α-Al<sub>2</sub>O<sub>3</sub>, W interstitial, charge +1, spin 1/2, about Ci symmetry, nucleus: Al with 6 O at 1.83 to 2.01 Å, 2.86 Å from the atom with the most spin, mean of 2 alike / DD-PBE0 on HSE06 geometries (remark: the sign means little, as η is near 1) / ²⁷Al nuclear quadrupole coupling constant (NQCC) -2.99 MHz